DFT results

compound, space group, case, method, remark, result
LaZrNi4Ga2, P-6m2, -, r2SCAN+rVV10, -, formation enthalpy -0.5 eV atom⁻¹
silver thiophosphate (Ag3PS4), P-43m, -, HSE06 hybrid DFT, -, formation enthalpy -0.2 eV atom⁻¹
AgBiO2, P2_1/m, -, DFT (PBEsol), without LO-TO splitting, highest optical phonon frequency at Γ 563 1/cm
CsKMgSe2, I-4m2, -, optB88-vdW, -, hole effective mass (harmonic mean over directions) 1.663 m₀
Al3GaP2Bi2, C2, -, HSE06 hybrid DFT, -, formation enthalpy -0.3 eV atom⁻¹
VFePtPd, I-4m2, -, PBEsol+SOC, doubtful, magnetic moment 0.4 Bohr magnetons per atom
Y6Si3Te2S, C2/m, -, MACE-MPA-0 (machine-learned potential), -, bulk elastic modulus 66 GPa
zirconium ditelluride (ZrTe2), R-3m, "+1% biaxial strain in the (0001) plane, other dimensions held", r2SCAN+D3(BJ), -, lowest optical-branch frequency at the BZ center (negative for an imaginary mode) 101.9 1/cm
RuZn2, P4/mmm, -, rSCAN, -, mean atomic volume 17 A^3/atom
Ti2SnSe6, P-3m1, on the lattice of Hf2SnSe6, mTASK, -, calculated smallest direct gap 0.821 eV
antifluorite Na2S, Fm-3m, -, LC-ωPBE, -, calculated Eg 8.5 eV
LaRhF6, R-3, -, r2SCAN meta-GGA, doubtful, electron effective mass 2.15 m₀